Simulation summary

Within r2SCAN with a full core hole, an O atom (neighbours Ga at 1.93 Å (which has 4 O), Zn at 1.97 Å (4 O), In at 2.24 Å (5 O), In at 2.25 Å (4 O); 2.79 Å from the defect) at an O vacancy (charge 0; the missing O was bonded to 1 In and 2 Ga; nearest metals In at 1.1 Å, Ga at 1.5 Å, Ga at 3.2 Å, Ga at 3.3 Å and Ga at 3.4 Å) in amorphous mixed oxide of indium, gallium and zinc in the atomic proportions 1:4:1 (broadening = 1 eV, energy calibrated to expt. ZnO peak) (remark: such values missed their lab check; a learned potential made the glass; includes a lasting rearrangement of the glass) is found to have an O K-edge absorption threshold (taken at a cross-section of 0.25 Mb) of 531.88 eV, a center of gravity of the O K-edge absorption from 528 to 548 eV of 538.55 eV, a position of the 1st of 4 absorption peaks at the O K edge of 533.1 eV, an energy of the 2nd of 4 peaks in the O K-edge XANES of 534.6 eV, an E_peak (O K-edge absorption, peak 3 of 4) of 538.1 eV and a position of the 4th of 4 absorption peaks at the O K edge of 541.5 eV.

Within PBEsol ΔSCF on r2SCAN+rVV10 geometries, an O atom (in CO; bonded to C; accepting an H bond from N) of reacted CO (turned into CH2NO (with NH2 from the slab, on Ga)) on NH2/H-terminated GaN(10-10) (one NH2 on each top-layer Ga, one H on each top-layer N) (surface concentration Γ = 1.01 nm⁻²) (remark: not checked against measurements; other products may be lower) is found to have an O 1s binding energy shift relative to O bonded to C in gas-phase CO of -7.32 eV.

Within transition-state theory on rev-vdW-DF2//r2SCAN+rVV10, the etch step (*N)3Si(NH2) + HF(g) + H2O(g) → (*N)3SiF + H2O(g) + NH3(g) (HF replacing NH2, with H2O as the proton's relay) on β-Si3N4(10-10) with 4.5 NH2 and 4.5 NH per nm² (1.32 nm² cell) (remark: r2SCAN+rVV10 missed its lab check on barriers; a proton is already shared or passed in the adsorbed state) is found to have a common logarithm of the rate coefficient in s⁻¹ for crossing the barrier from the adsorbed state at 25 °C of -0.5, a common logarithm of the rate coefficient in s⁻¹ for crossing the barrier from the adsorbed state at 250 °C of 5.7 and a common logarithm of the rate coefficient in s⁻¹ for crossing the barrier from the adsorbed state at 600 °C of 9.2.

Interstitial C in WSi2 (space group I4/mmm) (most stable site, C next to 3 Si and 2 W) was studied in r²SCAN, where its minimum C-Si distance equals 1.83 Å, its minimum C-W distance equals 2.01 Å and its C offset from the nearest ideal Si position equals 1.63 Å.

the gas-phase proton-transfer reaction GaF3 + PH3 → Ga(PH2)F2 + HF was studied in ωB97X-D3(BJ), where its entropy of activation at 298 K and 1 bar (singlet pathway, from separated reactants) equals -143.6 J/(mol K) and its ΔZPE‡ (singlet, relative to separated reactants) equals 0.4 kJ mol⁻¹.

A surface Ge atom (bonded to 3 Ge, and to Cl of the adsorbate; 0.6 Å below the adsorbate-free surface's top heavy atom) beside intact adsorbed ZrCl4 on bare Ge(100), with buckled dimers (p(2×2)) (coverage 0.78 per nm²) was studied in PBEsol ΔSCF on r2SCAN+rVV10 geometries (remark: its lab check passed, but had no case like this; a 3p hole stands in for the 3d one), where its Ge 3d5/2 binding energy (referenced to the vacuum level of the adsorbate-free surface, calibrated to one measured line) equals 34.23 eV and its Ge 3d5/2 BE shift from the substrate signal equals 0.40 eV.

Within r2SCAN on r2SCAN+rVV10 geometries, a surface Mg atom (bonded to 5 O, and to Cl of the adsorbate; 0.1 Å above the adsorbate-free surface's top heavy atom; one of 3 alike) beside intact adsorbed SiHCl3 on MgO(100) (clean surface) (surface concentration Γ = 0.71 nm⁻²) (remark: a bond of the surface opens) is found to have a ground-state Bader charge of Mg of 1.68 e, a final-state partial charge on Mg from Bader analysis, including the charge of the core hole of 2.27 e and a range of initial-state Mg 2p3/2 core-level shifts among like atoms (max − min) of 0.19 eV.

Within RPBE on r2SCAN geometries, dissolved Fe in Ta2C (space group P-3m1) (rich limits set by the pure elements or spontaneous vacancies, ignoring other compounds) (remark: not checked against measurements) is found to have an equilibrium interstitial diffusion activation energy Q in the Ta-rich limit, measured from its lowest-energy site of 4.56 eV and an equilibrium interstitial diffusion activation energy Q in the C-rich limit, measured from its lowest-energy site of 5.55 eV.

a single Y adatom on bare RuAl(110) was studied in rev-vdW-DF2, where its shortest distance to an Ru atom at the most stable adsorption site equals 2.59 Å, its perpendicular height over the clean surface's highest atom, in the most favorable site equals 2.10 Å, its q_Bader at the most stable adsorption site equals 1.17 e and its adatom local spin magnetic moment, magnitude, by Hirshfeld analysis at the energetically most favourable site equals 0.00 μB.

Within r2SCAN+rVV10, the reaction O-H* + SiH2Cl2 → O-SiH2Cl* + HCl (first ligand exchange) on OH-terminated anatase TiO2(001) with 4.7 terminal OH groups per nm² (cell cross-section 1.28 nm² parallel to the surface) (remark: a more strongly bound state lies off this path) is found to have a zero-point correction to E_ads before reaction of 0.02 eV.

Within RPBE, Si diffusion along the coincidence interface of Cu(111) with Si-terminated 3C-SiC(111) (periodic interface cell with 13:9 surface cells, 13.9° between the lattices, SiC strain -1.4% × -1.4%) (remark: the same calculation in r2SCAN missed its lab check; an idealized interface) is found to have a ΔE_seg (reference: most stable solute site in bulk Cu, negative = segregation favored) of -0.33 eV.

the aqueous cleavage of the Si-H bond of SiH(SiH3)2-H (a cluster model of silicon) by HF (4 further explicit waters, etchant at 1 mol/L, associative path) was studied in B3LYP-D4/C-PCM (remark: this method missed its lab check), where its Gibbs free energy increase at 25 °C between the two points that define the ωB97M-V barrier equals 101.7 kJ mol⁻¹.

Within r2SCAN+rVV10//rev-vdW-DF2, SiCl3CH3 adsorbed on Ni/Si-terminated NiSi(010) (axes b < a < c) (remark: the same calculation in rev-vdW-DF2 missed its lab check on binding energies) is found to have a ΔG_ads (harmonic approximation, 200 °C, 10 Pa) of 0.71 eV, a ΔG_ads (harmonic approximation, 300 °C, 10 Pa) of 0.95 eV and a ΔG_ads (harmonic approximation, 400 °C, 10 Pa) of 1.18 eV.

A Si atom (bonded to 2 Cl, and to 3 Mo of the surface) of intact adsorbed SiCl2 on clean Mo(110) surface (surface concentration Γ = 0.89 nm⁻²) was studied in RPBE ΔSCF on r2SCAN+rVV10 geometries (remark: its lab check passed, but had no case like this; at best metastable, as a reacted form is lower), where its Si 2p3/2 binding energy (referenced to the Fermi level, calibrated to one measured line) equals 100.06 eV.

a free-standing (110) film of 8 cation layers cut from monoclinic (P21/c) Hf0.5Zr0.5O2 (Hf and Zr in alternate planes, with 1 HCl taken up on each face per 38 Å² cell) was studied in r2SCAN+rVV10 (remark: not checked against measurements; sensitive to the arrangement of H), where its mean bond length of Cl bound to 1 cation (at the face with the higher vacuum level) equals 2.46 Å, its mean Bader charge of Cl bound to 1 cation (at the face with the higher vacuum level) equals -0.69 e, its average bond length of 3-fold coordinated O at the surface with the higher vacuum level equals 2.09 Å, its average Bader charge of 3-fold cation-coordinated oxygen at the higher-vacuum-level surface equals -1.29 e, its mean bond length of OH with 2 nearest-neighbour cations at the face of higher vacuum energy equals 2.13 Å and its average partial charge (Bader) on OH attached to 2 cations on the face where the vacuum level is higher equals -0.68 e.

The band of the Si-H stretch of SiH bonded to three Si (2 modes per cell) at the reacting site after the step SiH2Cl2(g) → SiH2Cl* + Cl* (at two bonded surface atoms (bare Si and bare Si)) on otherwise hydrogen-terminated Si(110) surface (cell covering 1.3 square nanometres) was studied in r2SCAN+rVV10 (remark: not checked against measurements; the product may have lower forms), where its IR band intensity per simulation cell (electric field along the surface normal) equals 9.9 km/mol.

gaseous BHBr (name: bromohydridoboron) was studied in binary-encounter-Bethe (BEB) theory on G0W0 levels//ωB97X-D3(BJ) (remark: not checked against measurements), where its electron energy at the peak of the ionisation cross section equals 62 eV.

Randomly distributed Ta_Ru substitutional defects in Ru (space group P63/mmc) (12.0 for every 100 atomic sites of the perfect crystal) was studied in r2SCAN on PBEsol geometries, where its electronic density of states at the Fermi energy, N(EF) equals 0.77 states/(eV atom).

Within r²SCAN, an atom of copper replacing aluminum at the coincidence interface joining the (110) face of NiAl to the (0001) face of ruthenium (substituting on the most compressed Al site, solute coverage 1 atom/0.93 nm², coincidence of 8:15 surface cells, twist angle 30°, in-plane strain in Ru of -0.2% and -2.2%) (remark: not checked against measurements; an idealized interface, with no sites tried inside the Ru) is found to have an E_seg relative to a substitutional site in bulk NiAl (negative if bound) of 0.00 eV.

Within r2SCAN+rVV10 on rev-vdW-DF2 geometries, an ordered monolayer of the alcohol C12H26O (R-OH → RO* + H*, R = dodecyl, H* on a surface anion) on bare wurtzite ZnO(10-10) (remark: not checked against measurements; a small difference, which magnifies errors; at one density or more, protons moved, so the layer isn't quite the equation's product) is found to have a reaction energy per additional molecule as coverage goes from 2.98 to 3.98 nm⁻² (negative if favourable) of -2.4 eV and a reaction energy per additional molecule as coverage goes from 3.98 to 4.47 nm⁻² (negative if favourable) of -2.0 eV.

Within rev-vdW-DF2, Ir(CH2CHCH2)3* → Ir(CH2CHCH2)2* + CH2CHCH2* on NH-precovered Ir(111) (5.6 NH/nm²) (1.61 nm² of surface per periodic cell) (remark: this method missed its lab check on clean surfaces' barriers; the layer has a lower arrangement that the search missed; the search may have missed a lower arrangement of the layer; no saddle, and the path may rise further) is found to have a top of the proposed energy profile, referenced to the adsorbed reactant of 0.76 eV.

Within LDA on r2SCAN+rVV10 geometries, a 6-cation-layer (0001) free-standing slab of La2O3 in the hexagonal P-3m1 phase (clean 2×2 slab cell, 1 Al replacing La per 53 Å² cell, dopants in the surface cation layer, indices w.r.t. the 3.9 × 3.9 × 6.1 Å cell) (remark: not checked against measurements; includes a lasting rearrangement of the host) is found to have a solution energy (taking up corundum and giving off hexagonal La2O3) of 1.064 eV per Al and a doping-induced shift of the dopant-side vacuum level relative to the far-side vacuum level of -1.30 eV.

A vacancy–S defect pair (v(O)–S(O)) in beta-Ga2O3 (at O sites with 3 Ga neighbors (average 1.91 Å) and 3 Ga neighbors (average 1.91 Å), spin moment 0 μB in the +2 charge state and 1 μB in the +1 charge state, with the +2 charge state in a metastable structure) was studied in r²SCAN (remark: one charge is never the lowest (negative U); the host also self-traps holes; such energies were too low in their lab check), where its vertical photoluminescence energy for hole capture at charge +1 equals 0.97 eV.

An In atom (bonded to 5 O at 1.99 to 2.39 Å; 4.2 Å from the defect's centre; 1.2 Å into the amorphous InGaZnO4 from the interface) at N on O's site with added H (charge +6; 0.2 Å into the amorphous InGaZnO4 from the interface) in a stack of atomistic model 2 of the all-amorphous SiO2-on-InGaZnO4 stack was studied in HSE06 ΔSCF (remark: atoms' shifts narrowly missed their lab check; one small model of the interface; includes a wider rearrangement of the stack; an unsure alignment), where its EB − ⟨EB⟩ for In 3d (average taken inside the amorphous InGaZnO4 without the defect) equals 1.49 eV.